rSCAN run on Cd5ZnS2SeTe3 [Cm] (remark: doubtful: it includes the strain energy of another functional's geometry) finished: ΔH_mix relative to Cd6S2SeTe3 (Cm) and Zn6S2SeTe3 (Cm) = 8.187 meV atom⁻¹